formula; symmetry; system; theory; transition level above valence band (+1/-1) [eV]; transition level below conduction band (+1/-1) [eV]
BeZnSn2As4; I-4; interstitial H; HSE; 0.81; 0.34